DFT results

Calculations on the reaction RuCpEt(CO)2 → Ru(C5H5)Et(CO)* + CO* (RuCpEt(CO)2 = dicarbonyl(cyclopentadienyl)(ethyl)ruthenium) at a full inhibitor layer of bis(dimethylamino)dimethylsilane (bound by SiMe2(NMe2)2 → SiC4H12N* + C2H6N*; 1.1 per nm²), less one molecule per cell, on bare TiN(100) (1.78 nm² cell) with r²SCAN+rVV10 (remark: not checked against measurements; an unconfirmed saddle; other bonds change too) yield a TS energy relative to separated reactants of -0.66 eV, an activation energy from the adsorbed state of 0.43 eV and an inhibitor-induced shift in transition-state energy (inhibited minus uninhibited surface, each at its best site) of -0.04 eV.
Calculations on the reaction Mo(NtBu)2(NMe2)* + H2 → MoH(NtBu)(NHtBu)(NMe2)* on amorphous WO3 with 4.1 OH per nm² (a model of tungsten's native oxide), carrying the product of O-H* + Mo(NtBu)2(NMe2)2 → O-Mo(NtBu)2(NMe2)* + HNMe2 (1.46 nm² surface unit cell, gas-phase pressure of 10 Pa) with transition-state theory on r²SCAN+rVV10 (remark: not checked against measurements; one patch of a glass that a learned potential made; the precursor's own reaction is doubtful; with estimated vibrations) yield a log10 A (s⁻¹), reaction from the adsorbed state, 250 °C of 10.7 and a log10 k_fwd (k_fwd in s⁻¹, adsorbed reactant) at 250 °C of -4.6.
With transition-state theory on optB88-vdW//r²SCAN+rVV10, we obtain for the reaction Mo(NMe2)3* + H2 → MoH(NMe2)2* + HNMe2 on non-crystalline TiO2 with 4.1 OH groups per square nanometre and Mo(NMe2)3 grafted onto O by amine elimination between Mo(NMe2)4 and a surface O-H group (1.46 nm² surface unit cell, gas-phase pressure of 10 Pa) (remark: not checked against measurements; a lower path may exist; its electronic state is in doubt; one patch of a glass that a learned potential made; the precursor's own reaction is doubtful; the product can fall back, so it assumes a further step that takes 1 s) a log₁₀ of the net reaction rate per surface site (s⁻¹) at 150 °C, side reactions ignored of -13.4, a log₁₀ of the net reaction rate per surface site (s⁻¹) at 250 °C, side reactions ignored of -10.2, a log₁₀ of the net reaction rate per surface site (s⁻¹) at 350 °C, side reactions ignored of -7.5 and a log₁₀ of the net reaction rate per surface site (s⁻¹) at 450 °C, side reactions ignored of -5.6.
With transition-state theory on rev-vdW-DF2//r²SCAN+rVV10, we obtain for tetrakis(ethylmethylamido)hafnium adsorbed on a full inhibitor layer of ethanol (bound by EtOH + OH* → C2H5O* + H2O; 5.9 per nm²), less one molecule per cell, on amorphous HfO2 with 6.7 OH per nm² (1.19 nm² cell) (remark: not checked against measurements; crowded by its periodic images; one patch of a glass that a learned potential made; with estimated vibrations) a log10 of the molecular desorption rate constant in s⁻¹ at 150 °C of 11.6.
With rev-vdW-DF2//r²SCAN+rVV10, we obtain for the reaction MoCl5 → MoCl4* + Cl* at a full inhibitor layer of phenylphosphonic acid (bound by PhPO3H2 → PC6H6O3* + ½ H2; 2.0 per nm²) on bare W(110) (1.48 nm² cell) (remark: not checked against measurements; from a constrained structure, not a true saddle; the adsorbed precursor is ionized, so this holds only at about one per cell) an activation energy from the adsorbed state of 2.63 eV.
Calculations on MoF6 adsorbed on a full inhibitor layer of butanethiol (bound by BuSH → C4H9S* + ½ H2; 5.9 per nm²), less one molecule per cell, on Mo (110), bare (in-plane cell area 1.54 nm²) with r²SCAN+rVV10 (remark: not checked against measurements) yield an adsorption energy for molecular (undissociated) adsorption, negative if favorable of -2.47 eV.
With transition-state theory on r²SCAN+rVV10, we obtain for the reaction CCTBA → Co2(CO)5(C6H10)* + CO (CCTBA = dicobalt hexacarbonyl tert-butylacetylene) on amorphous Si3N4 with 4.3×10¹⁴ cm⁻² NH2 and 4.3×10¹⁴ cm⁻² NH (1.16 nm² surface unit cell, gas-phase pressure of 10 Pa) (remark: not checked against measurements; a lower, reacted state exists; its edge-sharing tetrahedra may be unusually reactive; one patch of a glass that a learned potential made; the reference surface relaxed to a lower form; the slab has a lower form) an Ea for desorption of the gaseous product (Arrhenius, 250 °C) of 0.16 eV, a lg(A/s⁻¹), desorption of the gaseous product, T = 250 °C of 14.0 and a common logarithm of k_des in s⁻¹ for the volatile product at 250 °C of 12.5.
Calculations on bis(ethylcyclopentadienyl)ruthenium adsorbed on a full inhibitor layer of octylphosphonic acid (bound by OctPO3H2 + OH* → PC8H18O3* + H2O; 4.1 per nm²), less one molecule per cell, on amorphous SiO2 surface with an OH density of 4.1 nm⁻² (in-plane cell area 1.45 nm²) with transition-state theory on optB88-vdW//r²SCAN+rVV10 (remark: not checked against measurements; one patch of a glass that a learned potential made; the reference layer relaxed to a lower form; the slab has a lower form; with estimated vibrations) yield an Ea(molecular desorption, 250 °C) in the Arrhenius rate law of 0.90 eV, a log10 of the molecular desorption rate constant in s⁻¹ at 150 °C of 7.5, a log10 of the molecular desorption rate constant in s⁻¹ at 250 °C of 9.6 and a log10 of the molecular desorption rate constant in s⁻¹ at 350 °C of 11.0.
Calculations on the reaction MoO2Cl2 → MoO2Cl* + Cl* at a full inhibitor layer of trimethoxy(propyl)silane (bound by Si(nPr)(OMe)3 → SiC6H15O3* + ½ H2; 1.8 per nm²) on Pt (111), bare (1.67 nm² surface unit cell, gas-phase pressure of 10 Pa) with transition-state theory on rev-vdW-DF2//r²SCAN+rVV10 (remark: not checked against measurements; from a constrained structure, not a true saddle; the top may be a constrained point on the way into the layer; with estimated vibrations) yield an Arrhenius activation energy of the surface reaction starting from the adsorbed state at 400 °C of 0.23 eV and a base-10 logarithm of the per-site forward rate in s⁻¹ at 400 °C, assuming no reverse reaction of 0.8.
With transition-state theory on optB88-vdW//r²SCAN+rVV10, we obtain for bis(diethylamino)silane adsorbed on a full inhibitor layer of aniline (bound by aniline → C6H6N* + ½ H2; 5.4 per nm²) on Cu (111), bare (1.48 nm² surface unit cell, gas-phase pressure of 10 Pa) (remark: not checked against measurements; with estimated vibrations) a base-10 logarithm of the equilibrium fractional coverage of the intact adsorbate at 250 °C, without reactions of -8.4.
Calculations on the reaction O-H* + Ru(EtCp)2 → O-Ru(EtCp)* + EtCpH (Ru(EtCp)2 = bis(ethylcyclopentadienyl)ruthenium) on hexagonal La2O3(0001) surface with a hydroxyl density of 10.0 OH/nm² (in-plane cell area 1.20 nm²) with r²SCAN+rVV10 (remark: the slab has a lower form; the surface has many forms, and lower ones may exist) yield a Ru-O distance of the bond formed in the reaction, in the product geometry of 1.83 Å.
With transition-state theory on optB88-vdW//r²SCAN+rVV10, we obtain for bis(acetylacetonato)dioxomolybdenum adsorbed on a full inhibitor layer of acetic acid (bound by AcOH + OH* → C2H3O2* + H2O; 5.4 per nm²) on amorphous Al2O3 surface with an OH density of 7.2 nm⁻² (in-plane cell area 1.11 nm²) (remark: not checked against measurements; crowded by its periodic images; one patch of a glass that a learned potential made; the reference layer relaxed to a lower form; the slab has a lower form; with estimated vibrations) an Ea(molecular desorption, 250 °C) in the Arrhenius rate law of 1.08 eV, a log10 of the molecular desorption rate constant in s⁻¹ at 150 °C of 5.7, a log10 of the molecular desorption rate constant in s⁻¹ at 250 °C of 8.2 and a log10 of the molecular desorption rate constant in s⁻¹ at 350 °C of 9.8.